- clean anatase TiO2 (001) slab, etch step NF3(g) → 2 F (each on 1 Ti) + NF (on 1 O), with the surface's Ti-O and Ti-O parted (NF3 breaking its N-F bond), 1.28 nm² supercell: r²SCAN+rVV10 (remark: the surface is metastable, as it has a lower form) q_Bader(Ti, reacting atom) at the TS 2.31 e, q_Bader(O, reacting atom) at the TS -1.09 e, q_Bader(N, reacting atom) at the TS 0.89 e, q_Bader(F, reacting atom) at the TS -0.42 e